First-principles data

crystal, symmetry, case, method, remark, surface energy γ [J m⁻²]
titanium tungsten silicide Ti2WSi2, P4/mbm, "(1 0 0)-oriented surface, 9.7 Å slab", r2SCAN+SOC, -, 2.8
intermetallic Zr4Ag3, I4/mmm, "(1 0 0)-oriented surface, 8.4 Å slab", HSE06, doubtful: it includes the strain energy of another functional's geometry, 1.7
intermetallic Ti3Ga, Pmmn, "(1 0 0)-oriented surface, 6.9 Å slab", HSE06, doubtful: it includes the strain energy of another functional's geometry, 2.2
Pb4SnS5, I4/m, "(100) surface, 13.9 Å film", PBEsol, -, 0.4
zirconium tungsten silicide ZrWSi, Pnma, "(1 0 0)-oriented surface, 10.4 Å slab", PET-MAD-S 1.6 (machine-learned potential), -, 3.3
thallium zirconium bromide Tl2ZrBr6, C2/m, "(0 0 1)-oriented surface, 12.2 Å slab", LDA, -, 0.1
magnesium zinc selenide MgZn2Se3, I-4m2, "(1 0 0)-oriented surface, 8.1 Å slab", vdW-DF3-opt1, doubtful: it includes the strain energy of another functional's geometry, 0.5
intermetallic YSc4, I4/m, "(1 1 0)-oriented surface, 10.4 Å slab", TM, doubtful: it includes the strain energy of another functional's geometry, 1.5
Nb3Ge2, P4/mbm, "(100) surface, 13.6 Å film", PET-OMat-S (machine-learned potential), -, 2.0
Sc2HfCu, P4/mmm, "(110) surface, 4.4 Å film", r2SCAN, -, 1.3
Mg3S2Se, Immm, "(010) surface, 10.6 Å film", HSE06, -, 0.4
intermetallic TiPd3Zn2, P4/mmm, "(1 1 0)-oriented surface, 8.1 Å slab", PBEsol, -, 1.8
CaTaIr, P4/nmm, "(100) surface, 6.7 Å film", PET-MAD-S 1.6 (machine-learned potential), -, 1.7
intermetallic Fe3Pt, P63/mmc, "(0001)-oriented surface, 14.9 Å slab", MEAM (force field), -, 2.3
intermetallic MgSc3Ni2, P4/mmm, "(1 1 0)-oriented surface, 4.4 Å slab", PBEsol, -, 1.2
iridium platinum antimonide IrPt3Sb8, R-3, "(0001)-oriented surface, 11.2 Å slab", vdW-DF2, doubtful: it includes the strain energy of another functional's geometry, 0.8
In2AlN3, I-4m2, "(100) surface, 6.7 Å film", PBEsol, -, 1.7
CaPb2Te3, P-3m1, "(10-10) surface, 11.8 Å film", r2SCAN+SOC, doubtful: it includes the strain energy of another functional's geometry, 0.4
intermetallic Sc5Fe, C2/m, "(1 0 0)-oriented surface, 5.1 Å slab", PBEsol, -, 1.1
hafnium titanium vanadium nitride Hf2TiVN4, R-3m, "(11-20)-oriented surface, 4.6 Å slab", HSE06, doubtful: it includes the strain energy of another functional's geometry, 2.8
K2MnGeF6, R-3, "(10-10)-oriented surface, 3.5 Å slab", PBEsol+U, doubtful: it includes the strain energy of another functional's geometry, 0.3
Cd3S2Se, P63mc, "(10-10)-oriented surface, 10.9 Å slab", r2SCAN, -, 0.4
beryllium zinc selenide BeZnSe2, Pmn21, "(1 1 0)-oriented surface, 10.2 Å slab", PET-MAD-S 1.6 (machine-learned potential), -, 0.9
lanthanum nickel germanide La3Ni2Ge2, Immm, "(1 0 0)-oriented surface, 4.3 Å slab", PBEsol, -, 1.2